Calculated properties

bare p(2×2) buckled-dimer (100) surface of silicon modified by adding 5.1 HCl per square nanometer, recoil ejection of SiHCl from the surface, single trajectory, recoil energy 6.046 eV, whole SiHCl group kicked along the outward surface normal, 2 Si–Si bonds to the surface, group's Si atom 1.93 Å below the topmost atom, 1.18 nm² cell, 0 K / r2SCAN molecular dynamics / magnetic moment enclosed by the atom-centred spheres of the SiHCl at a simulation time of 291.97 fs: 0.00 Bohr magnetons